Simulation summary

Indium-site lead (PbIn) in AuAg2In (space group P4/mmm, #123) (1 in 8) was studied in DFT-r2SCAN, where its substitution energy E_sub equals 0.66 eV.

Copper-site mercury (HgCu) in wurtzite CuH (1 in 18) was studied in DFT-PBEsol, where its substitution energy E_sub equals 1.49 eV.

Within PET-OMAD-S (machine-learned potential), P substituting for Sb (next to 1 Al, 2 Ga and 1 In) in InGa4AlSb6 (space group P2) (1 in 24) is found to have a substitution energy E_sub of -0.31 eV.

Selenium-site bromine (BrSe) (site 2 of 3) in Zn6S2Se3Te (space group Cm, #8) (1 in 9) was studied in DFT-r2SCAN (remark: doubtful), where its substitution energy E_sub equals 1.88 eV.

Within OFR2, hafnium-site molybdenum (MoHf) in Hf2NbPd9 (space group P4/mmm, #123) (1 in 4) (remark: doubtful: it includes the strain energy of another functional's geometry) is found to have a substitution energy E_sub of 3.39 eV.

Silicon-site cobalt (CoSi) in beta-ZrSi (1 in 12) was studied in r2SCAN+rVV10, where its substitution energy E_sub equals 1.43 eV.

Within r2SCAN+SOC, indium-site lead (PbIn) (4-fold site) in CaIn5O8 (space group F-43m, #216) (1 in 20) (remark: doubtful) is found to have a substitution energy E_sub of 0.35 eV.

Hg substituting for In in Zr5InPb3 (space group P63/mcm) (1 in 4) was studied in PET-OMat-S (machine-learned potential), where its substitution energy E_sub equals 0.12 eV.

Within DFT-PBEsol, Y substituting for W in WP2 (space group C2/m) (1 in 12) is found to have a substitution energy E_sub of 0.41 eV.

Chromium-site iron (FeCr) in CrWN2 (space group Cm, #8) (1 in 8) was studied in MACE-MPA-0 (machine-learned potential), where its substitution energy E_sub equals 0.51 eV.

Germanium-site aluminum (AlGe) (site 3 of 3) in Co7NiSiGe3 (space group Pm, #6) (1 in 6) was studied in MACE-MPA-0 (machine-learned potential), where its substitution energy E_sub equals -0.40 eV.

Niobium-site molybdenum (MoNb) (12-fold site) in Nb5Te4 (space group I4/m, #87) (1 in 15) was studied in optPBE-vdW (remark: doubtful: it includes the strain energy of another functional's geometry), where its substitution energy E_sub equals -0.17 eV.

Within DFT-HSE06, antimony-site gallium (GaSb) in NbSiSb (space group P4/nmm, #129) (1 in 8) (remark: doubtful: it includes the strain energy of another functional's geometry) is found to have a substitution energy E_sub of 0.21 eV.

Within DFT-PBEsol, nickel-site copper (CuNi) (site 3 of 4) in Sc2Ni9Ga (space group P4/mmm, #123) (1 in 36) is found to have a substitution energy E_sub of 0.10 eV.

Within DFT-HSE06, Hf substituting for Y in a sheet of YI3 (1 in 8) is found to have a substitution energy E_sub of 3.08 eV.

Selenium-site sulfur (SSe) in Be2SeTe (space group I-42d, #122) (1 in 16) was studied in DFT-PBEsol, where its substitution energy E_sub equals -0.43 eV.